Computed values

Task: estimate the scalar-relativistic CCSD(T) result for an isolated pair of neutral V and Ir atoms (lowest electronic state found, relative to the separate atoms) (remark: not checked against measurements; lacks spin-orbit coupling, which matters here).
Answer: interaction energy at a separation of 1 Å 132.5 eV, interaction energy at a separation of 1.1 Å 78.00 eV, interaction energy at a separation of 1.2 Å 44.88 eV, interaction energy at a separation of 1.3 Å 24.14 eV, interaction energy at a separation of 1.4 Å 11.69 eV and interaction energy at a separation of 1.5 Å 4.320 eV

Task: estimate the scalar-relativistic ωB97M-V result for a neutral Na atom interacting with a neutral Nb atom in vacuum (lowest electronic state found, relative to the separate atoms) (remark: not checked against measurements).
Answer: interaction energy at a separation of 1.1 Å 56.97 eV, interaction energy at a separation of 1.2 Å 38.32 eV, interaction energy at a separation of 1.3 Å 25.43 eV, interaction energy at a separation of 1.4 Å 16.88 eV, interaction energy at a separation of 1.5 Å 11.28 eV and interaction energy at a separation of 1.6 Å 7.612 eV